Computed values

1. product complex for the gas-phase ligand-exchange reaction MoCl4 + AlH3 → MoHCl3 + AlH2Cl, in the S = 1 spin state: r²SCAN-D4//ωB97X-D3(BJ) (remark: not checked against measurements) enthalpy at 298 K relative to the separated reactants -163.2 kJ/mol
2. the reaction CH2OH* → CHOH* + H* on Si-terminated IrSi(011) (axes b < a < c): optB88-vdW//rev-vdW-DF2 (remark: the same calculation in rev-vdW-DF2 missed its lab check) activation barrier from the adsorbed reactant 0.60 eV
3. non-bridging O bonded to one Al near the a-Al2O3/1L WSe2 interface, d_int = 1.0 Å (in a-Al2O3, from interface #2): HSE06+D3(BJ) (remark: one site in one model) net spin moment (charge state 0) 1 μB, length of the O atom's shortest bond, to Al (charge state 0) 1.788 Å, intrinsic atomic orbital (IAO) charge of the O atom (charge state 0) -0.59 e, largest Hirshfeld spin of one atom, on O (charge state 0) 0.80 μB
4. gas-phase reaction WF6 + cyclo[OSiH2OSiH2OSiH2] → W(OSiH2OSiH2OSiH2F)F5, second reactant: a molecular model of a siloxane ring of three Si; surface modeled: silica: PW6B95-D3(BJ)//ωB97X-D3(BJ) (remark: not checked against measurements) reaction enthalpy at 298 K -77.2 kJ/mol
5. amorphous In-Zn-O with In:Zn = 1:3, O atom (bonded to 1 In and 3 Zn; 3.33 Å from the defect) at interstitial H (charge +1; as a hydroxyl; nearest metals Zn at 2.4 Å, Zn at 2.4 Å, Zn at 2.5 Å, Zn at 2.9 Å and Zn at 2.9 Å): r²SCAN (remark: not checked against measurements; a learned potential made the glass; without the cell's charged background, about 0.2 eV higher per unit of positive charge; with the core hole its sign may differ) initial-state O 1s binding-energy shift (relative to its element's mean in the defect-free film) 0.04 eV, initial-state O 1s binding-energy shift (relative to the same atom without the defect) 0.07 eV
6. gas-phase reaction HfCl3(acac) → HfCl3 + acac, acac: acetylacetonato: ωB97M(2)//PBE0-D3(BJ) (remark: not checked against measurements) bond dissociation enthalpy at 298 K 536.6 kJ/mol
7. interstitial C atom close to the interface between SiO2 and 4H-SiC(11-20), 0.9 Å into the amorphous SiO2 from interface 1, bonded to 1 C + 1 O at charge +2, bonded to 1 O at charge -2: HSE06 (remark: one site in one model; this method missed its lab check) isotropic O-17 hyperfine coupling of the atom with the most spin (charge state +1) -37.5 MHz
8. fluorinated β-Ga2O3(010), with 2.9 terminal F and 8.7 bridging F per nm², etch step *GaF3 + HF(g) → *GaF3-F + H (on 1 O) (HF splitting its H-F bond), 1.37 nm² supercell: r²SCAN+rVV10 (remark: the surface is metastable, as it has a lower form) highest occupied level of the slab (before the step, relative to vacuum) -8.95 eV, lowest unoccupied level of the slab (before the step, relative to vacuum) -5.68 eV, change in the cell's outward dipole (at the transition state, from the surface before the step) -0.20 e Å